Simulation summary

m-hafnium(IV) oxide, hafnium self-interstitial, charge +1, spin 1/2, about C1 symmetry, nucleus: Hf with 7 O at 2.04 to 2.25 Å, 5.26 Å from the atom with the most spin by PBEsol on HSE06 geometries (remark: hardly checked against measurements for such a metal; the orbital term is left out, and may be large; the isotropic part lacks core polarization) -> isotropic ¹⁷⁷Hf hyperfine coupling a 15.0 MHz, axial ¹⁷⁷Hf hyperfine coupling b (A∥ = a + 2b) 0.50 MHz